{"formula": "Sc2InN3", "sg": "P-3m1", "case": "+2% [0001] uniaxial strain", "xc": "r2SCAN", "electron effective mass [m₀]": 0.53}
{"formula": "ordered Mg0.4Zn0.6O", "sg": "Imm2", "case": "(001) plane strained biaxially by -2.25%, remaining dimensions unchanged", "xc": "r2SCAN+D3(BJ)", "electron effective mass [m₀]": 0.29}
{"formula": "HfSnTe4", "sg": "I-4", "xc": "optB88-vdW", "remark": "doubtful: the gap is so narrow that the bands may be inverted", "electron effective mass [m₀]": 0.63}
{"formula": "YLuTa2O8", "sg": "P2", "xc": "PBE", "electron effective mass [m₀]": 1.78}
{"formula": "MgNi2O3", "sg": "P-3m1", "case": "biaxial ε_∥ = -3%, (0001) plane", "xc": "PBE+U", "remark": "doubtful", "electron effective mass [m₀]": 0.33}
{"formula": "InGa4AlN6", "sg": "P3m1", "case": "-3% uniaxial strain along [0001], other dimensions held", "xc": "revPBE", "electron effective mass [m₀]": 0.19}
{"formula": "In4GaAl2P7", "sg": "R3m", "xc": "PBE", "electron effective mass [m₀]": 0.14}
{"formula": "BAlN2", "sg": "P-4m2", "case": "biaxial ε_∥ = -1%, (001) plane", "xc": "LDA", "electron effective mass [m₀]": 0.42}
{"formula": "K5CuSe3", "sg": "P-62m", "case": "at the lattice parameters of K5NaSe3", "xc": "r2SCAN", "electron effective mass [m₀]": 0.28}
{"formula": "Cs2AgBiCl6 double perovskite", "sg": "Fm-3m", "xc": "GLLB-SC", "electron effective mass [m₀]": 0.38}
{"formula": "HfSnSiGeO8", "sg": "Imm2", "xc": "WC", "electron effective mass [m₀]": 0.31}
{"formula": "ordered In0.125Ga0.625Al0.25Se", "sg": "P3m1", "case": "biaxial ε_∥ = -1.5%, (0001) plane", "xc": "PBE+D3(BJ)", "electron effective mass [m₀]": 0.46}
{"formula": "ordered Sn0.75Si0.25O2", "sg": "Cmmm", "case": "at a pressure of 20 GPa", "xc": "PBE", "electron effective mass [m₀]": 0.26}
{"formula": "Zr3N4", "sg": "Fd-3m", "xc": "GLLB-SC", "electron effective mass [m₀]": 0.37}
{"formula": "wurtzite cadmium telluride", "sg": "P63mc", "xc": "r2SCAN", "electron effective mass [m₀]": 0.09, "experimental value": "CdTe (F-43m): electron mass 0.1 m_e (298 K)"}
{"formula": "BaHfS3", "sg": "Pm-3m", "xc": "PBEsol", "electron effective mass [m₀]": 0.21}
{"formula": "LaScF6", "sg": "P2/m", "xc": "PBEsol", "remark": "doubtful", "electron effective mass [m₀]": 3.90}
{"formula": "ordered Ga0.25Al0.75N", "sg": "P-43m", "case": "biaxial ε_∥ = +0.8%, (001) plane", "xc": "PBEsol", "electron effective mass [m₀]": 0.45}
{"formula": "beta-magnesium chloride", "case": "biaxial ε_∥ = +1.5%, (0001) plane", "xc": "rVV10", "electron effective mass [m₀]": 0.36}
{"formula": "ordered Sn0.125Si0.875C", "sg": "P3m1", "xc": "PBEsol", "electron effective mass [m₀]": 0.37}
{"formula": "2H-SiC", "sg": "P63mc", "case": "+1.2% biaxial strain in the (10-10) plane", "xc": "PBEsol", "electron effective mass [m₀]": 0.36, "experimental value": "unstrained SiC (α, wurtzite, P63mc): electron mass 0.6 m_e"}
{"formula": "As4P3Cl3", "sg": "Pc", "case": "biaxial ε_∥ = +2.25%, (001) plane", "xc": "PBEsol+D3", "electron effective mass [m₀]": 0.53}
{"formula": "ordered Hg0.2Zn0.8Se0.8Te0.2", "sg": "Imm2", "case": "(001) plane strained biaxially by +2.4%, remaining dimensions unchanged", "xc": "PBEsol+D3", "electron effective mass [m₀]": 0.06}
{"formula": "cubic perovskite barium titanate", "case": "+1% [110] uniaxial strain", "xc": "r2SCAN", "electron effective mass [m₀]": 0.65, "experimental value": "unstrained BaTiO3 (phase not stated): electron mass 10 m_e (smallest effective mass, slightly oxygen-deficient)"}